Computed values

1. single Cu adatom at a B-type step on Cu(111) with 50% Ge in the edge row, at every other site: transition-state theory on RPBE with r2SCAN+rVV10's prefactor (remark: the same calculation in r2SCAN+rVV10 missed its lab check on barriers; the added element's arrangement is assumed) rate per path of hopping on the terrace (25 °C) 4e+10 s⁻¹, rate per path of hopping on the terrace (100 °C) 9e+10 s⁻¹
2. a single Rh adatom at an A step (with a square microfacet), with Mn in every second site of its edge, of Rh(111): transition-state theory on r2SCAN+rVV10 with PBEsol's prefactor (remark: this method missed its lab check on barriers; the adatom is metastable, as it's lower once it enters or rearranges the surface; the added element's arrangement is assumed) rate per path of hopping on the terrace (25 °C) 4.6e+08 s⁻¹, rate per path of hopping on the terrace (100 °C) 2.5e+09 s⁻¹, rate per path of hopping on the terrace (250 °C) 1.7e+10 s⁻¹, rate per path of hopping on the terrace (400 °C) 5.1e+10 s⁻¹
3. a single Ta adatom at an A step (with a square microfacet) of Ru(0001): transition-state theory on r2SCAN+rVV10 with PBEsol's prefactor (remark: this method missed its lab check on barriers; the slab's magnetism may be an artefact) rate per path of hopping on the terrace (25 °C) 6800 s⁻¹, rate per path of hopping on the terrace (100 °C) 350000 s⁻¹, rate per path of hopping on the terrace (250 °C) 3e+07 s⁻¹, rate per path of hopping on the terrace (400 °C) 3.6e+08 s⁻¹
4. single Ir adatom at a B-type step on Ir(111) with 50% Ti in the edge row, at every other site: transition-state theory on r2SCAN+rVV10 (remark: this method missed its lab check on barriers; the adatom is metastable, as it's lower once it enters or rearranges the surface; the added element's arrangement is assumed) rate per path of hopping on the terrace (25 °C) 750000 s⁻¹, rate per path of hopping on the terrace (100 °C) 1.5e+07 s⁻¹, rate per path of hopping on the terrace (250 °C) 4.9e+08 s⁻¹, rate per path of hopping on the terrace (400 °C) 3.3e+09 s⁻¹